Formula  Symmetry  Case  Functional  Remark  Result
Pd  Fm-3m  -  DFT (LDA)  doubtful  electronic density of states near the Fermi level (within about 0.4 eV) 1.547 states/eV per atom
Ti6BSi2  P-62m  neutral Ti vacancy (14-fold site), 27-atom cell  DFT (LDA)  -  electronic density of states near the Fermi level (within about 0.4 eV) 0.913 states/eV per atom
Ge2SiC  P3m1  -  GFN1-xTB (tight binding)  -  electronic density of states near the Fermi level (within about 0.4 eV) 0.149 states/eV per atom
orthorhombic Cs3V2CrF12  Amm2  -  DFT-PBEsol  -  electronic density of states near the Fermi level (within about 0.4 eV) 0.352 states/eV per atom; spin polarisation near the Fermi level 100 %; largest local magnetic moment (spin contribution) 2.358 μB; E_mix (ref. CsVF4 and CsCrF4, both P-62m) 0.476 meV atom⁻¹
δ-MoN  P63mc  neutral O interstitial, 32-atom cell  DFT-PBEsol  -  electronic density of states near the Fermi level (within about 0.4 eV) 0.447 states/eV per atom
PtAgCu3  R3m  neutral Pt vacancy, 35-atom cell  DFT-PBE  -  electronic density of states near the Fermi level (within about 0.4 eV) 0.374 states/eV per atom
trigonal Ti3CN2  P-3m1  N-site P, with 25% phosphorus  DFT-PBEsol  -  electronic density of states near the Fermi level (within about 0.4 eV) 0.411 states/eV per atom
MgAl3  Cmmm  neutral Mg vacancy, 32-atom cell  DFT-PBEsol  -  electronic density of states near the Fermi level (within about 0.4 eV) 0.389 states/eV per atom
NbW2MoSe8  P-6m2  -  rev-vdW-DF2  -  electronic density of states near the Fermi level (within about 0.4 eV) 0.251 states/eV per atom
LiZn3  P63/mmc  -  DFT-PBE  doubtful  electronic density of states near the Fermi level (within about 0.4 eV) 0.232 states/eV per atom
rhombohedral ordered NiGe0.25Si0.75  R3  Ni-site Fe (next to 1 Ge, 6 Ni and 6 Si), with 25% iron  AM05  -  electronic density of states near the Fermi level (within about 0.4 eV) 0.377 states/eV per atom
cubic KLiTi4O8  F-43m  neutral O interstitial, 28-atom host supercell  vdW-DF-C09  -  electronic density of states near the Fermi level (within about 0.4 eV) 0.220 states/eV per atom